Simulation summary

formula & case & theory & remark & result \\
\hline
a-TiO$_2$ slab with 4.1 surface OH per nm² & reaction O-[C4H12NSi]* + Ru(EtCp)2 → O-Ru(EtCp)* + [C4H12NSi]EtCp* (Ru(EtCp)2 = bis(ethylcyclopentadienyl)ruthenium) at a full inhibitor layer of bis(dimethylamino)dimethylsilane (bound by SiMe2(NMe2)2 + H* → SiC4H12N* + C2H7N; 2.0 per nm²), in-plane cell area 1.46 nm², pressure of the gas 10 Pa & transition-state theory on HSE06-D3(BJ)//r2SCAN+rVV10 & not checked against measurements; one patch of a glass that a learned potential made; the product can fall back, so it assumes a further step that takes 1 s; with estimated vibrations & log10 of the site-normalized net reaction rate in s⁻¹ at 150 °C, with competing channels neglected -37.8; log10 of the site-normalized net reaction rate in s⁻¹ at 250 °C, with competing channels neglected -33.4; log10 of the site-normalized net reaction rate in s⁻¹ at 350 °C, with competing channels neglected -30.4 \\
bare TiN(100) surface & reaction Hthd → C11H19O2* + H* (by C-H scission, with the H going to the surface's N; Hthd = 2,2,6,6-tetramethyl-3,5-heptanedione (enol)), in-plane cell area 1.78 nm², pressure of the gas 10 Pa & transition-state theory on optB88-vdW//r2SCAN+rVV10 & r2SCAN+rVV10 missed its lab check on sticking probabilities; the product can fall back, so it assumes a further step that takes 1 s; with estimated vibrations & log10 of the site-normalized net reaction rate in s⁻¹ at 150 °C, with competing channels neglected -22.6; log10 of the site-normalized net reaction rate in s⁻¹ at 250 °C, with competing channels neglected -18.0; log10 of the site-normalized net reaction rate in s⁻¹ at 350 °C, with competing channels neglected -14.9; log10 of the site-normalized net reaction rate in s⁻¹ at 450 °C, with competing channels neglected -13.4 \\
bare W(110) & reaction Hf(NMe2)4 → C8H23HfN4* + H* (by C-H scission; Hf(NMe2)4 = tetrakis(dimethylamido)hafnium) at a full inhibitor layer of 3-hexyne (bound by hexyne → C6H9* + ½ H2; 3.4 per nm²), 1.48 nm² cell, gas at 10 Pa & transition-state theory on rev-vdW-DF2//r2SCAN+rVV10 & not checked against measurements; a product has no bond to the surface, and might desorb; an unconfirmed saddle; assumes that the H is carried off; with estimated vibrations & log10 of the site-normalized net reaction rate in s⁻¹ at 150 °C, with competing channels neglected -19.6; log10 of the site-normalized net reaction rate in s⁻¹ at 250 °C, with competing channels neglected -17.1; log10 of the site-normalized net reaction rate in s⁻¹ at 350 °C, with competing channels neglected -15.4 \\
clean Ru(0001) & reaction TiCl4 → TiCl3* + Cl* at a full inhibitor layer of bis(dimethylamino)dimethylsilane (bound by SiMe2(NMe2)2 → SiC6H17N2* + ½ H2; 1.9 per nm²), in-plane cell area 1.57 nm², pressure of the gas 10 Pa & transition-state theory on optB88-vdW//r2SCAN+rVV10 & not checked against measurements; from a constrained structure, not a true saddle; the adsorbed precursor is ionized, so this holds only at about one per cell; the inhibitors move aside, over an unknown barrier; the product can fall back, so it assumes a further step that takes 1 s; the rate leaves out the wait in a deeper state, so may be far too fast; the top may be a constrained point on the way into the layer; with estimated vibrations & log10 of the site-normalized net reaction rate in s⁻¹ at 150 °C, with competing channels neglected 4.3; log10 of the site-normalized net reaction rate in s⁻¹ at 250 °C, with competing channels neglected 2.3; log10 of the site-normalized net reaction rate in s⁻¹ at 350 °C, with competing channels neglected -0.1 \\
methylated amorphous SiO2 (a model of SiOCH), with 2.8 Si-CH3 and 1.4 OH per nm² & reaction [CO2]H* + RuO4 → [CO2]ORuO2(OH)* at a full inhibitor layer of HCOOH (bound by HCOOH + OH* → CHO2* + H2O; 1.4 per nm²), 1.45 nm² cell, gas at 10 Pa & transition-state theory on HSE06-D3(BJ)//r2SCAN+rVV10 & not checked against measurements; one patch of a glass that a learned potential made; the slab may have a lower form; with estimated vibrations & log10 of the site-normalized net reaction rate in s⁻¹ at 150 °C, with competing channels neglected -2.7; log10 of the site-normalized net reaction rate in s⁻¹ at 250 °C, with competing channels neglected -2.1; log10 of the site-normalized net reaction rate in s⁻¹ at 350 °C, with competing channels neglected -1.7 \\
amorphous Si3N4 with 4.3 NH2 and 4.3 NH per nm² & reaction N-H* + HfCp(NMe2)3 → N-Hf(C5H5)(NMe2)2* + HNMe2 (HfCp(NMe2)3 = (cyclopentadienyl)tris(dimethylamido)hafnium) at a full inhibitor layer of trichloro(propyl)silane (bound by Si(nPr)Cl3 + H* → SiC3H7Cl2* + HCl; 2.6 per nm²), less one molecule per cell,, 1.16 nm² cell, gas at 10 Pa & transition-state theory on r2SCAN+rVV10 & not checked against measurements; its edge-sharing tetrahedra may be unusually reactive; one patch of a glass that a learned potential made; the slab has a lower form; with estimated vibrations & log10 of the site-normalized net reaction rate in s⁻¹ at 150 °C, with competing channels neglected -20.5; log10 of the site-normalized net reaction rate in s⁻¹ at 250 °C, with competing channels neglected -17.9; log10 of the site-normalized net reaction rate in s⁻¹ at 350 °C, with competing channels neglected -16.1 \\
clean Mo(110) & reaction Hf(NMe2)4 → C8H23HfN4* + H* (by C-H scission; Hf(NMe2)4 = tetrakis(dimethylamido)hafnium) at a full inhibitor layer of butanethiol (bound by BuSH → C4H9S* + ½ H2; 5.9 per nm²), less one molecule per cell,, in-plane cell area 1.54 nm², pressure of the gas 10 Pa & transition-state theory on rev-vdW-DF2//r2SCAN+rVV10 & not checked against measurements; a higher saddle may lie on the way; a product has no bond to the surface, and might desorb; an unconfirmed saddle; with estimated vibrations & log10 of the site-normalized net reaction rate in s⁻¹ at 150 °C, with competing channels neglected -31.3; log10 of the site-normalized net reaction rate in s⁻¹ at 250 °C, with competing channels neglected -26.5; log10 of the site-normalized net reaction rate in s⁻¹ at 350 °C, with competing channels neglected -23.2 \\
a-HfO$_2$ slab with 6.7 surface OH per nm² & reaction O-H* + Ru(EtCp)2 → O-Ru(EtCp)* + EtCpH (Ru(EtCp)2 = bis(ethylcyclopentadienyl)ruthenium) at a full inhibitor layer of trimethoxy(propyl)silane (bound by Si(nPr)(OMe)3 + H* → SiC5H13O2* + CH4O; 2.5 per nm²), in-plane cell area 1.19 nm², pressure of the gas 10 Pa & transition-state theory on HSE06-D3(BJ)//r2SCAN+rVV10 & not checked against measurements; from a constrained structure, not a true saddle; one patch of a glass that a learned potential made; the final products' energy is unknown; with estimated vibrations & log10 of the site-normalized net reaction rate in s⁻¹ at 150 °C, with competing channels neglected -53.6; log10 of the site-normalized net reaction rate in s⁻¹ at 250 °C, with competing channels neglected -43.7; log10 of the site-normalized net reaction rate in s⁻¹ at 350 °C, with competing channels neglected -37.0 \\
clean Cu(111) & reaction HfCp(NMe2)3 → Hf(C5H5)(NMe2)2* + NMe2* (HfCp(NMe2)3 = (cyclopentadienyl)tris(dimethylamido)hafnium) at a full inhibitor layer of pyrrole (bound by pyrrole → C4H4N* + ½ H2; 4.0 per nm²), less one molecule per cell,, in-plane cell area 1.48 nm², pressure of the gas 10 Pa & transition-state theory on r2SCAN+rVV10 & not checked against measurements; a surface atom is drawn up, over an unknown barrier; from a constrained structure, not a true saddle; the inhibitors move aside, over an unknown barrier; the product can fall back, so it assumes a further step that takes 1 s; with estimated vibrations & log10 of the site-normalized net reaction rate in s⁻¹ at 150 °C, with competing channels neglected -16.8; log10 of the site-normalized net reaction rate in s⁻¹ at 250 °C, with competing channels neglected -16.9; log10 of the site-normalized net reaction rate in s⁻¹ at 350 °C, with competing channels neglected -16.9 \\
model native oxide of Cu: Cu$_2$O(100), bridging OH coverage 5.6 per nm² & reaction RuCp2 → C10H9Ru* + H* (by C-H scission; RuCp2 = bis(cyclopentadienyl)ruthenium), in-plane cell area 1.43 nm², pressure of the gas 10 Pa & transition-state theory on rev-vdW-DF2//r2SCAN+rVV10 & this method missed its lab check on sticking probabilities; a by-product's leaving isn't counted; a higher saddle may lie on the way; the product can fall back, so it assumes a further step that takes 1 s & log10 of the site-normalized net reaction rate in s⁻¹ at 150 °C, with competing channels neglected -9.5; log10 of the site-normalized net reaction rate in s⁻¹ at 250 °C, with competing channels neglected -7.6; log10 of the site-normalized net reaction rate in s⁻¹ at 350 °C, with competing channels neglected -7.5; log10 of the site-normalized net reaction rate in s⁻¹ at 450 °C, with competing channels neglected -8.1 \\
a-Al$_2$O$_3$ slab with 7.2 surface OH per nm² & reaction SiMe3(NMe2) → SiMe3* + NMe2* (SiMe3(NMe2) = (dimethylamino)trimethylsilane), in-plane cell area 1.11 nm², pressure of the gas 10 Pa & transition-state theory on rev-vdW-DF2//r2SCAN+rVV10 & this method missed its lab check on sticking probabilities; one patch of a glass that a learned potential made; the product can fall back, so it assumes a further step that takes 1 s; the slab has a lower form; with estimated vibrations & log10 of the site-normalized net reaction rate in s⁻¹ at 150 °C, with competing channels neglected -18.1; log10 of the site-normalized net reaction rate in s⁻¹ at 250 °C, with competing channels neglected -17.7; log10 of the site-normalized net reaction rate in s⁻¹ at 350 °C, with competing channels neglected -17.4; log10 of the site-normalized net reaction rate in s⁻¹ at 450 °C, with competing channels neglected -17.2 \\
wurtzite CoO(0001) with 5.7 bridging OH per nm² (a model of cobalt's native oxide) & reaction O-H* + Hf(NMe2)4 → O-Hf(NMe2)3* + HNMe2 (Hf(NMe2)4 = tetrakis(dimethylamido)hafnium) at a full inhibitor layer of aniline (bound by aniline + OH* → C6H6N* + H2O; 3.6 per nm²), less one molecule per cell,, 1.40 nm² cell, gas at 10 Pa & transition-state theory on r2SCAN+rVV10 & not checked against measurements; other bonds change too; the reference layer relaxed to a lower form; with estimated vibrations & log10 of the site-normalized net reaction rate in s⁻¹ at 150 °C, with competing channels neglected -6.8; log10 of the site-normalized net reaction rate in s⁻¹ at 250 °C, with competing channels neglected -6.5; log10 of the site-normalized net reaction rate in s⁻¹ at 350 °C, with competing channels neglected -6.3 \\
amorphous MoO3 with 4.1 OH per nm² (a model of molybdenum's native oxide) & reaction O-H* + Ru(EtCp)2 → O-Ru(EtCp)* + EtCpH (Ru(EtCp)2 = bis(ethylcyclopentadienyl)ruthenium), 1.46 nm² cell, gas at 10 Pa & transition-state theory on r2SCAN+rVV10 & this method missed its lab check on sticking probabilities; an electron probably moves on adsorption; its electronic state is in doubt; one patch of a glass that a learned potential made; the adsorbed molecule is an ion & log10 of the site-normalized net reaction rate in s⁻¹ at 150 °C, with competing channels neglected -4.8; log10 of the site-normalized net reaction rate in s⁻¹ at 250 °C, with competing channels neglected -1.5; log10 of the site-normalized net reaction rate in s⁻¹ at 350 °C, with competing channels neglected -0.9; log10 of the site-normalized net reaction rate in s⁻¹ at 450 °C, with competing channels neglected -0.9 \\
bare Co(0001) & reaction C6H6N* + H2 → aniline + H* at a full inhibitor layer of aniline (bound by aniline → C6H6N* + ½ H2; 2.0 per nm²), 1.47 nm² cell, gas at 10 Pa & transition-state theory on optB88-vdW//r2SCAN+rVV10 & r2SCAN+rVV10 missed its lab check on layers' densities and losses; the loss may only thin the layer & log10 of the site-normalized net reaction rate in s⁻¹ at 150 °C, with competing channels neglected -2.4; log10 of the site-normalized net reaction rate in s⁻¹ at 250 °C, with competing channels neglected -1.5; log10 of the site-normalized net reaction rate in s⁻¹ at 350 °C, with competing channels neglected -0.8; log10 of the site-normalized net reaction rate in s⁻¹ at 450 °C, with competing channels neglected -0.4 \\